Simulation summary

We ran PBEsol molecular dynamics on one impact of a neutral 25 eV Ar atom on fluorinated monoclinic HfO2(-111), with 18.3 F per nm², after adding 3.1 HF per nm² (normal incidence, aim point 0.1 Å from the highest-lying Hf, line–atom distances 0.82 Å (F, 1.7 Å above top) and 0.10 Å (Hf, at top), 0 K slab) (remark: not checked against measurements; one trajectory, not a mean) and found that its greatest depth of the Ar (below the host's highest atom, negative above it) is -1.58 Å and its greatest recoil energy of any of the slab's atoms is 12.21 eV. We ran r²SCAN molecular dynamics on one impact of a neutral 50 eV Ar atom on β-Si₃N₄(0001) slab carrying 6.0 NH₂ and 6.0 NH per square nanometer (incident along the normal, on a line that passes 1.55 Å from H 0.1 Å above the top and 0.40 Å from H 0.8 Å below the top, slab at 0 K) (remark: one trajectory, not a mean) and found that its greatest depth of the Ar (below the host's highest atom, negative above it) is 1.86 Å, its closest approach of the projectile to any H atom is 1.32 Å, its closest approach of the projectile to any N atom is 1.51 Å, its closest approach of the projectile to any Si atom is 1.93 Å, its greatest recoil energy of any of the slab's Si atoms is 4.58 eV and its greatest recoil energy of any of the slab's N atoms is 13.91 eV.